| Crystal | System | Functional | Remark | Closest Co(ads)–Si(surf) contact [Å] | Closest N(ads)–Si(surf) contact [Å] | Longest C-N bond length in the adsorbate [Å] | d_C–C of the adsorbed species [Å] | Longest Co-N bond length in the adsorbate [Å] |
|---|---|---|---|---|---|---|---|---|
| Co(Me-amd)2 adsorbed on Co/Si-terminated CoSi(100) precovered with 14.1 Si per nm² | 1.56 nm² cell, Me-amd: N,N'-dimethylacetamidinate | rev-vdW-DF2 | the surface itself rearranges | 2.14 | 1.85 | 1.46 | 1.50 | 2.02 |